{"formula": "BaRhSn", "sg": "P4/nmm", "xc": "r2SCAN meta-GGA", "width of the hyperbolic region [eV]": 0.00, "mean ε2 over 800–2500 nm (interband only, no Drude term)": 16}
{"formula": "Ba6IrPdAu2", "sg": "R3", "xc": "r2SCAN meta-GGA", "5p orbital population per Ba atom (occupied states)": 6.0, "normalized first moment of the occupied Ba 5p projected density of states about E_F [eV]": -14.05, "5d orbital population per Ir atom (occupied states)": 8.9, "normalized first moment of the occupied Ir 5d projected density of states about E_F [eV]": -1.72, "4d orbital population per Pd atom (occupied states)": 9.7, "normalized first moment of the occupied Pd 4d projected density of states about E_F [eV]": -2.53}
{"formula": "Pu2PCl2", "sg": "R-3m", "xc": "r2SCAN+rVV10", "atomic volume [Å³ per atom]": 26.4}
{"formula": "AuZr6N4", "sg": "Cmcm", "xc": "r2SCAN meta-GGA", "volume-specific absorption cross-section σ_abs/V of a small sphere in H₂O (400–700 nm) [μm²/μm³]": 21, "volume-specific absorption cross-section σ_abs/V of a small sphere in H₂O (700–1350 nm) [μm²/μm³]": 5.2}
{"formula": "Ni3Ir", "sg": "C2/m", "xc": "r2SCAN meta-GGA", "volume-specific absorption cross-section σ_abs/V of a small sphere in H₂O (400–700 nm) [μm²/μm³]": 10, "volume-specific absorption cross-section σ_abs/V of a small sphere in H₂O (700–1350 nm) [μm²/μm³]": 2.7}
{"formula": "Zn4In2Ga5", "sg": "P-1", "xc": "r2SCAN meta-GGA", "formation energy per atom [eV atom⁻¹]": 0.07}
{"formula": "MgFeV(P2O7)2", "sg": "P1", "xc": "r2SCAN+U", "minimum phosphorus–oxygen bond distance d_min [angstrom]": 1.50, "minimum iron–oxygen bond distance d_min [angstrom]": 1.91, "minimum vanadium–oxygen bond distance d_min [angstrom]": 1.91, "minimum magnesium–oxygen bond distance d_min [angstrom]": 2.01}
{"formula": "Tm3Cu4Ge4", "sg": "Immm", "xc": "r2SCAN meta-GGA", "Tm 5d partial density of states at the Fermi level per eV per Tm atom": 0.30, "Cu 3d partial density of states at the Fermi level per eV per Cu atom": 0.080, "Ge 4s partial density of states at the Fermi level per eV per Ge atom": 0.011, "Ge 4p partial density of states at the Fermi level per eV per Ge atom": 0.16}